Calculated properties

crystal	system	method	remark	result
α-quartz SiO2	vacant silicon site (Va_Si), net spin 0 μB at charge 0 and 1 μB at charge -1, in a metastable form at charge -1	HISS	a lower electronic state was found; one charge is never the lowest (negative U); one vibration describes it poorly; such values missed their lab check	S (q = 0, from the q = -1 geometry) 52; effective phonon energy ħΩ in charge state 0, along the 0/-1 configuration coordinate 78 meV; effective phonon energy ħΩ in charge state -1, along the 0/-1 configuration coordinate 21 meV
vapor-phase reaction of (acetylacetonato)(1,5-cyclooctadiene)rhodium with Si2H6 yielding Rh(SiH3)2(acac)(cod)	acac: acetylacetonate, cod: 1,5-cyclooctadiene	transition-state theory with Eckart tunneling on PBE0-D3(BJ)//ωB97X-D3(BJ)	the same calculation in ωB97M-V missed its lab check on rates; may be far slower at low pressure	decadic logarithm of the reaction rate constant in cm³ per molecule per second at 100 °C in the high-pressure limit -21.9; decadic logarithm of the reaction rate constant in cm³ per molecule per second at 200 °C in the high-pressure limit -20.5; decadic logarithm of the reaction rate constant in cm³ per molecule per second at 300 °C in the high-pressure limit -19.5; decadic logarithm of the reaction rate constant in cm³ per molecule per second at 400 °C in the high-pressure limit -18.9
gas-phase dissociative electron attachment e⁻ + Ta(NtBu)(NEtMe)3 → Ta(NtBu)(NEtMe)2 + NEtMe⁻	-	r2SCAN-D4//ωB97X-D3(BJ)	not checked against measurements	thermodynamic energy threshold E_thr at 0 K 3.24 eV
gaseous Pt(CO)2(CNMe)⁺	doublet, cation of: dicarbonyl(methyl isocyanide)platinum	ωB97X-D3(BJ)	-	net Hirshfeld charge on the Pt atom 0.36 e; Hirshfeld q_min(CO ligand) 0.15 e; maximum Hirshfeld partial charge among the CO ligands 0.16 e; Hirshfeld charge on the methyl isocyanide ligand 0.33 e; Hirshfeld ρs(Pt) 0.71; lowest net spin Nα − Nβ on one CO ligand (Hirshfeld partitioning) 0.10
amorphous Si3N4 with 4.3 NH2 and 4.3 NH per nm²	reaction [C4H10N]H* + Hf(NMe2)4 → [C4H10N]Hf(NMe2)3* + HNMe2 (Hf(NMe2)4 = tetrakis(dimethylamido)hafnium) at a full inhibitor layer of butylamine (bound by BuNH2 → C4H11N*; 1.7 per nm²), less one molecule per cell,, 1.16 nm² cell	optB88-vdW//r2SCAN+rVV10	not checked against measurements; its edge-sharing tetrahedra may be unusually reactive; one patch of a glass that a learned potential made; the slab has a lower form	transition-state energy relative to the separated reactants -0.83 eV; transition-state energy relative to the adsorbed state 0.81 eV; adsorbed-product state energy with respect to the isolated reactants -1.62 eV; reaction energy from the separated reactants to the separated products -0.16 eV
isolated neutral Se–Tl diatomic system	lowest electronic state found, relative to the separate atoms	scalar-relativistic r2SCAN	not checked against measurements; lacks spin-orbit coupling, which matters here	interaction energy ΔE_int at 1.8 Å 4.029 eV; interaction energy ΔE_int at 2 Å -0.480 eV; interaction energy ΔE_int at 2.2 Å -2.238 eV
Si(100)-2×1 surface with one OH and one H per dimer and all OH groups aligned on one side of the row	reaction O-H* + BCl3 → O-BCl2* + HCl (first ligand exchange), 1.18 nm² cell	transition-state theory on HSE06-D3(BJ)//r2SCAN+rVV10 with a CCSD(T) cluster correction	r2SCAN+rVV10 missed its lab check on barriers	base-10 log of the elementary-step rate constant, in s⁻¹, from the adsorbed initial state at 400 °C 5.1
NiAl(110)/O-terminated α-quartz SiO2(0001) coincidence interface with P substituted on Ni sites	substituting on the most compressed Ni site, one solute atom per 1.74 nm², matched at 15:8 surface cells, rotated by 30°, SiO2 strained by 2.9% and 0.8%	r²SCAN	not checked against measurements; an idealized interface, with no sites tried inside the SiO2; the partner has distorted; the solute relaxes over 1 Å off that site	solute segregation energy, referenced to a substitutional site in bulk NiAl (negative values favour segregation) -1.72 eV